First-principles data

beta-CdP2 (P43212) by r2SCAN → electric field gradient Vzz at Cd -4.82 ×10²¹ V/m², asymmetry parameter of the electric field gradient at Cd 0.49
C4H14CdCl4N2 (P21/c, monoclinic) by r2SCAN+rVV10 → energy above the convex hull 48 meV atom⁻¹, E_coh 3.73 eV atom⁻¹, ρ 2.18 g/cc
K3NpCl6 (P21/c) by r2SCAN+rVV10 → electron effective mass mn* (density of states) 18 m₀, Nc at 300 K 1.9e+21 per cm³, gap to the next-higher conduction band in the same spin channel 0.00 eV, E_CBM(opposite spin) − E_CBM 0.77 eV, hole DOS effective mass 17 m₀, valence band effective density of states Nv at 300 K 1.8e+21 per cm³
Pt5Au (P4/mmm, tetragonal) by r2SCAN → ρ × λ (worst axis) 8.88 ×10⁻¹⁶ Ω m², spin polarization of the current 5 %
CrMn2Pt (P4/mmm, tetragonal) by r2SCAN → ⟨ε2^inter⟩ (800–2500 nm) 15
Mg4Ga (Imma, orthorhombic) by r2SCAN → Mg–Mg nearest-neighbor distance 2.87 Å, shortest Mg–Ga distance 2.97 Å
Ta2VCo9 (P4/mmm) by r2SCAN → lightness (L*) 83, CIELAB a* 2, yellowness (b*) -1, CIELAB chroma C* 2
HoTeI (Pmmn, orthorhombic) by r2SCAN+rVV10 → ⟨q_Bader⟩(Ho) 1.82 e, ⟨q_Bader⟩(Te) -1.18 e, ⟨q_Bader⟩(I) -0.64 e
RhPt8 (I4/mmm, tetragonal) by r2SCAN → ħω_p (intraband, unscreened) 7.34 eV, lowest principal unscreened plasma frequency 7.28 eV, Q_LSP (−ε′/ε″) at 633 nm 0.87, solar absorptance of an opaque sample 22 %, luminous transmittance T_lum for a 10 nm thin film 16 %, hyperbolic spectral bandwidth Δ(ħω) 0.00 eV
InRuO4 (P21/c) by HSE06 → calculated direct band gap 1.90 eV
Ni3OF5 (P1, triclinic) by r2SCAN+U → atomic volume 11 A^3/atom
SrRhAlSi2 (I-4m2, tetragonal) by r2SCAN → ε′(633 nm) 5.3, imaginary part of the dielectric function at 633 nm 18
KBeMnSe3 (Cmcm, orthorhombic) by r2SCAN → mean Bader atomic volume of potassium 21.7 Å^3, mean Bader atomic volume of beryllium 2.3 Å^3, mean Bader atomic volume of manganese 11.2 Å^3, mean Bader atomic volume of selenium 34.3 Å^3
Na3I2Cl (Immm, orthorhombic) by r2SCAN+rVV10 → electron effective mass mn* (density of states) 0.32 m₀, Nc at 300 K 4.5e+18 per cm³, gap to the next-higher conduction band 1.85 eV, hole eff. mass 1.1 m₀, hole DOS effective mass 2.4 m₀, valence band effective density of states Nv at 300 K 9.6e+19 per cm³
TlCu(CO3)(OH) (P63/m) by r2SCAN+rVV10 → atomic volume 13 A^3/atom
HfPdAg (P4/nmm, tetragonal) by r2SCAN → ε′(633 nm) 8.3, imaginary part of the dielectric function at 633 nm 14